DFT results

When a Hf atom (bonded to 3 N and 5 C) of intact adsorbed HfCp(NMe2)3 on clean Cu(111) surface (coverage 0.67 × 10¹⁴ cm⁻²) is calculated with r2SCAN+rVV10, the shortest Hf–N bond length is 2.12 Å, the longest Hf–N bond length is 2.13 Å, the shortest Hf–C bond length is 2.55 Å, the longest Hf–C bond length is 2.58 Å and the height above the topmost non-hydrogen atom of the adsorbate-free surface is 3.0 Å.